Simulation summary

r²SCAN gives W<sub>2</sub>ScAuO<sub>8</sub> (P2/c, #13) a shear modulus of elasticity of 29 GPa and a Young's modulus E of 82 GPa.

r²SCAN gives Pd<sub>2</sub>Zr<sub>4</sub>O (Fd-3m, #227) a γ (most stable face and termination) of 1.73 J/m^2.

r2SCAN+rVV10 gives K3GaSe3 (P21/c) a degree of elongation of the equilibrium particle shape of 1.055, a particle flatness (Wulff model) of 1.19, a percentage area of the main crystallographic form in the equilibrium habit of 31 %, a Wulff-shape surface energy Σγ_hkl A<sub>hkl</sub>/ΣA_hkl of 0.32 J/m^2, a nanoparticle formation energy (size 5 nm) of -1.184 eV/atom and a sphericity of the Wulff shape of 0.88.

r²SCAN predicts that Sn<sub>12</sub>Au<sub>4</sub>Ba (Im-3, #204) has an average volume per atom of 26.6 Å³/atom.